First-principles data

trigonal GaGeSb in #164, $\mathrm{V_{Sb}}$ (q = 0) center, 24-atom cell by MS-B86bl → DOS within ~0.4 eV of E$_{F}$ 0.153 states/eV per atom
AuCu3-type YTl$_{3}$ in #221 by WC → DOS within ~0.4 eV of E$_{F}$ 0.474 states/eV per atom
monoclinic intermetallic HfTi$_{3}$MoIr$_{3}$ in #15 by r2SCAN → DOS within ~0.4 eV of E$_{F}$ 0.537 states/eV per atom, energy relative to the composition-weighted average of Ti$_{4}$MoIr$_{3}$ and Hf$_{4}$MoIr$_{3}$ in their I4/mmm forms 23.50 meV per atom
tetragonal intermetallic MgIn$_{2}$ in #139, $\mathrm{Ag_{Mg}}$ center, 1 in 9 by PBEsol → DOS within ~0.4 eV of E$_{F}$ 0.434 states/eV per atom
monoclinic intermetallic FeCo$_{5}$Ga$_{6}$ in #12, $\mathrm{Cd_{Ga}}$ center (next to 6 Co and 2 Fe), 1 in 12 by HSE06 → DOS within ~0.4 eV of E$_{F}$ 0.192 states/eV per atom
rhombohedral Li$_{2}$BaMg$_{2}$Si$_{2}$ (lithium barium magnesium silicide) in #166 by HSE06 → DOS within ~0.4 eV of E$_{F}$ 0.074 states/eV per atom
monoclinic V$_{2}$WMoSi$_{8}$ (vanadium tungsten molybdenum silicide) in #10, $\mathrm{Nb_{V}}$ center (site 2 of 2), 1 in 4 by r2SCAN+SOC → DOS within ~0.4 eV of E$_{F}$ 0.296 states/eV per atom
Mn3Fe6Co2Ni4 in P-1 by N12 (remark: doubtful) → DOS within ~0.4 eV of E$_{F}$ 1.398 states/eV per atom, degree of spin polarisation around E$_{F}$ -17.36 %, maximum atom-resolved spin moment 1.449 μ_B
tetragonal intermetallic YPt$_{3}$Ga$_{4}$ in #123, $\mathrm{V_{Pt}}$ (q = 0) center (8-fold site), 32-atom cell by r2SCAN → DOS within ~0.4 eV of E$_{F}$ 0.428 states/eV per atom
cubic intermetallic V$_{3}$W$_{5}$ in #229 by r2SCAN-L → DOS within ~0.4 eV of E$_{F}$ 0.664 states/eV per atom
tetragonal intermetallic TiNb$_{2}$Al$_{2}$ in #127, $\mathrm{V_{Ti}}$ (q = 0) center, 30-atom cell by r2SCAN+SOC → DOS within ~0.4 eV of E$_{F}$ 0.764 states/eV per atom
monoclinic MgHgCu$_{8}$P$_{4}$ (magnesium mercury copper phosphide) in #12 by PBEsol (remark: doubtful: the cells may differ in a second way, such as a distortion that only some of them made, so their differences needn't come from the stated change) → DOS within ~0.4 eV of E$_{F}$ 0.249 states/eV per atom
rhombohedral Y$_{2}$Ga$_{2}$Se (yttrium gallium selenide) in #166 by r2SCAN+SOC → DOS within ~0.4 eV of E$_{F}$ 0.216 states/eV per atom
orthorhombic intermetallic Ca$_{2}$LaRh in #63, $\mathrm{Co_{Rh}}$ center, 1 in 6 by OFR2 → DOS within ~0.4 eV of E$_{F}$ 0.775 states/eV per atom
hexagonal HfTe (hafnium telluride) in #187 by HSE12 → DOS within ~0.4 eV of E$_{F}$ 0.106 states/eV per atom
ε-TaN in #189 by HSE06 → DOS within ~0.4 eV of E$_{F}$ 0.076 states/eV per atom
trigonal RbNaHgF$_{6}$ (rubidium sodium mercury fluoride) in #149 by r2SCAN+D4 (remark: doubtful: the average over energy may be far from the value at the Fermi level itself, and can even change the other way) → DOS within ~0.4 eV of E$_{F}$ 0.623 states/eV per atom
monoclinic HfNbSeTe$_{3}$ in #6, $\mathrm{V_{Nb}}$ (q = 0) center, 24-atom cell by vdW-DF-C09 → DOS within ~0.4 eV of E$_{F}$ 0.500 states/eV per atom
β-WB in Cmcm, Re substituting for W, 1 in 14 by r2SCAN → DOS within ~0.4 eV of E$_{F}$ 0.363 states/eV per atom
YCoGa in P31m by LDA → DOS within ~0.4 eV of E$_{F}$ 0.871 states/eV per atom
tetragonal intermetallic WFeCo$_{2}$ in #123, $\mathrm{Cu_{Fe}}$ center, 1 in 8 by HSE06 → DOS within ~0.4 eV of E$_{F}$ 0.317 states/eV per atom
tetragonal Ti$_{3}$Nb$_{2}$C$_{2}$N$_{3}$ in #139, $\mathrm{B_{N}}$ center (next to 2 Nb and 4 Ti), 1 in 15 by PBEsol → DOS within ~0.4 eV of E$_{F}$ 0.372 states/eV per atom
cubic intermetallic Zr$_{6}$RhSn in #200, $\mathrm{Pt_{Rh}}$ center, 1 in 4 by r2SCAN → DOS within ~0.4 eV of E$_{F}$ 1.043 states/eV per atom
cubic intermetallic MgTiAuAg in #216, $\mathrm{Cu_{Ag}}$ center, 1 in 8 by HSE12 → DOS within ~0.4 eV of E$_{F}$ 0.418 states/eV per atom